DFT results

* monoclinic Mo2O8Zr in C2/c, no. 15, +1% [100] uniaxial strain: DFT-PBEsol energy relative to the unstrained cell 0.348 meV/atom, uniaxial stress, positive in tension 0.925 GPa
* GePb in Imm2, no. 44: DFT-r2SCAN (remark: metallic, and in good metals electrons carry most of the heat; the lattice part leaves out scattering by electrons, so may be too high) lowest optical phonon at the zone centre (negative if imaginary) 35.84 cm⁻¹, mean lattice thermal conductivity at 300 K 6.065 W/(m K)
* PbS2Sn in C2/m, no. 12: DFT-r2SCAN energy of formation -0.55 eV/atom
* CrV3 in P4/mmm, no. 123, in the unit cell of Ta3Cr: r2SCAN+SOC (remark: doubtful) calculated band gap 0.00 eV